Computed values

Crystal & Symmetry & Method & Result & expt. \\
\hline
trigonal TaMoN$_2$ & P-3m1 & DFT-PBE & elastic constant C33 763.1 GPa; elastic constant C44 251.3 GPa & - \\
Y2ScAlN4 & R3m & DFT-PBEsol & elastic constant C33 396.1 GPa; elastic constant C44 122.4 GPa; Poisson's ratio (Hill average) 0.252; longitudinal speed of sound in a polycrystal 8.064 km/s; transverse speed of sound in a polycrystal 4.641 km/s; elastic Debye temperature 670.0 K & - \\
tetragonal Hf$_4$CN$_2$ & I4/mmm & DFT (LDA) & elastic constant C33 420.1 GPa; elastic constant C44 134.1 GPa; Poisson's ratio (Hill average) 0.272; longitudinal speed of sound in a polycrystal 5.483 km/s; transverse speed of sound in a polycrystal 3.069 km/s; elastic Debye temperature 432.6 K & - \\
trigonal Au$_5$CuSn$_6$ & P-3m1 & DFT-PBEsol & elastic constant C33 166.1 GPa; elastic constant C44 33.89 GPa; Poisson's ratio (Hill average) 0.372; longitudinal speed of sound in a polycrystal 3.333 km/s; transverse speed of sound in a polycrystal 1.503 km/s; elastic Debye temperature 180.7 K & - \\
LaSiGeNbO8 & I-4m2 & DFT (LDA) & elastic constant C33 402.4 GPa; elastic constant C44 64.40 GPa; highest zone-centre vibration of the computed cell 1034 cm⁻¹; energy of mixing from LaSi2NbO8 and LaGe2NbO8 in the I-4m2 structure -9.367 meV/atom; Poisson's ratio (Hill average) 0.336; longitudinal speed of sound in a polycrystal 7.459 km/s & - \\
WMoGe2Si2 & P4mm & DFT-PBE & elastic constant C33 405.4 GPa; elastic constant C44 168.9 GPa; Poisson's ratio (Hill average) 0.174; longitudinal speed of sound in a polycrystal 6.588 km/s; transverse speed of sound in a polycrystal 4.138 km/s; elastic Debye temperature 556.1 K & - \\
rhombohedral Y$_2$ScInN$_4$ & R3m & DFT-PBEsol & elastic constant C33 341.5 GPa; elastic constant C44 97.18 GPa & - \\
trigonal Al$_2$AsSb & P3m1 & DFT-PBEsol & elastic constant C33 126.4 GPa; elastic constant C44 25.69 GPa & - \\
trigonal InGa$_5$As$_6$ & P31m & DFT-PBEsol & elastic constant C33 145.8 GPa; elastic constant C44 31.51 GPa; Poisson's ratio (Hill average) 0.257; Vickers hardness (empirical estimate) 5.865 GPa; longitudinal speed of sound in a polycrystal 4.702 km/s; transverse speed of sound in a polycrystal 2.688 km/s & - \\
tetragonal Nb$_5$CN$_4$ & I4/m & DFT-PBEsol & elastic constant C33 725.6 GPa; elastic constant C44 107.9 GPa & - \\
RuNi2Si6 & I4/mmm & DFT-PBE & elastic constant C33 197.1 GPa; elastic constant C44 73.10 GPa; Poisson's ratio (Hill average) 0.363; longitudinal speed of sound in a polycrystal 6.487 km/s; transverse speed of sound in a polycrystal 3.006 km/s; elastic Debye temperature 418.5 K & - \\
hexagonal Ta$_2$N & P-31m & DFT-PBEsol & elastic constant C33 500.2 GPa; elastic constant C44 175.0 GPa; Poisson's ratio (Hill average) 0.280; longitudinal speed of sound in a polycrystal 5.686 km/s; transverse speed of sound in a polycrystal 3.144 km/s; elastic Debye temperature 442.5 K & Ta2N (phase not stated): Debye temperature = 231 K \\
trigonal NiCuAl$_3$ & P3m1 & DFT-PBE & elastic constant C33 271.6 GPa; elastic constant C44 79.57 GPa; Poisson's ratio (Hill average) 0.223; longitudinal speed of sound in a polycrystal 6.951 km/s; transverse speed of sound in a polycrystal 4.149 km/s; elastic Debye temperature 562.1 K & - \\
rhombohedral YSc$_2$AlN$_4$ & R3m & DFT-PBE & elastic constant C33 415.3 GPa; elastic constant C44 120.6 GPa & - \\
trigonal CdGeN$_2$ & P3m1 & DFT-PBEsol & elastic constant C33 318.4 GPa; elastic constant C44 40.98 GPa & - \\
rhombohedral Sr$_2$F$_3$Cl & R3m & PBEsol+D3(BJ) & elastic constant C33 75.87 GPa; elastic constant C44 13.42 GPa & - \\
rhombohedral GeSi$_4$C$_4$Sn & R3m & GFN1-xTB (tight binding) & elastic constant C33 319.3 GPa; elastic constant C44 58.70 GPa; Poisson's ratio (Hill average) 0.284; Vickers hardness (empirical estimate) 11.40 GPa & - \\
hexagonal HfTiSbP & P6$_3$mc & DFT-PBE & elastic constant C33 193.5 GPa; elastic constant C44 111.3 GPa & - \\
GaSbP6 & R3m & DFT-PBEsol & elastic constant C33 49.34 GPa; elastic constant C44 29.90 GPa; Poisson's ratio (Hill average) 0.259; longitudinal speed of sound in a polycrystal 4.758 km/s; transverse speed of sound in a polycrystal 2.712 km/s; elastic Debye temperature 338.1 K & - \\
MgZnSnSiO6 & R3 & DFT-PBE & elastic constant C33 152.9 GPa; elastic constant C44 34.39 GPa; highest zone-centre vibration of the computed cell 672.3 cm⁻¹; energy of mixing from MgZnSn2O6 and MgZnSi2O6 in the R3 structure 31.01 meV/atom; Poisson's ratio (Hill average) 0.253; longitudinal speed of sound in a polycrystal 5.934 km/s & - \\
tetragonal Cs$_2$BrI & P4/mmm & DFT-PBEsol & elastic constant C33 28.29 GPa; elastic constant C44 7.37 GPa; Poisson's ratio (Hill average) 0.251; longitudinal speed of sound in a polycrystal 2.337 km/s; transverse speed of sound in a polycrystal 1.347 km/s; elastic Debye temperature 128.4 K & - \\
Cd3HgZn4Se8 & R3m & DFT-PBE & elastic constant C33 90.69 GPa; elastic constant C44 17.22 GPa; highest zone-centre vibration of the computed cell 197.4 cm⁻¹; energy of mixing from CdZnSe2 and HgZnSe2 in the R3m structure 0.386 meV/atom; Poisson's ratio (Hill average) 0.326; longitudinal speed of sound in a polycrystal 3.656 km/s & - \\
In3Ga2P5 & I-4m2 & r2SCAN+rVV10 & elastic constant C33 116.5 GPa; elastic constant C44 52.85 GPa & - \\
Mo3Re & P4/mmm & DFT (LDA) & elastic constant C33 517.0 GPa; elastic constant C44 131.0 GPa; Poisson's ratio (Hill average) 0.316 & - \\